compound; symmetry; case; theory; remark; result
Pd5P; C2/m; with the lattice vectors of Pd5As; HSE06; -; calculated band gap E_g 0.00 eV
AgAu3In4O8; Imm2; -; mBJ; doubtful; hole conductivity effective mass (directional harmonic mean) 0.705 m_e
Mg2InSbO6; R3; under uniaxial strain of -2% in the [0001] direction; PBEsol; -; mean atomic volume 11.2 Å³/atom
Na4LiI5; R-3m; +2% biaxial strain in the (11-20) plane; HSE06; -; strain along the (11-20) plane normal -1.522 %
USbBi; P4/nmm; under biaxial strain of +3.6% in the (100) plane, other dimensions fixed; SevenNet-0 (machine-learned potential); -; "E(ε) − E(0) 28.52 meV per atom; average in-plane normal stress (+ tensile, − compressive) 4.068 GPa"
WMo2Ni; P4/mmm; -; PBEsol; -; compression modulus 274 GPa
Al4N2AsSb; P-4m2; on the lattice of Ga4N2AsSb; PBEsol; -; electronic density of states near the Fermi level (within about 0.2 eV) 0.263 states/eV per atom
Hf5Pd; Cmmm; -; optPBE-vdW; -; formation enthalpy -0.16 eV/atom
BiGaCl6; R-3; with the lattice vectors of BiAlCl6; HSE06; -; "mean nearest-neighbor separation 2.417 angstrom; mean Ga-site bond distance (CN = 6) 2.373 angstrom"
Au2Ag6Bi; Immm; at p = 6 GPa; PBEsol; -; mean atomic volume 17.2 Å³/atom
Li2InBS4; Aem2; -; LDA; doubtful: it includes the strain energy of another functional's geometry; energy relative to the ordered I-4 structure 32.80 meV per atom
MnNbSe3; P2_1/m; with the lattice vectors of MnVSe3; rVV10; -; "mean nearest-neighbor separation 2.514 angstrom; mean Nb-site bond distance (CN = 7) 2.706 angstrom"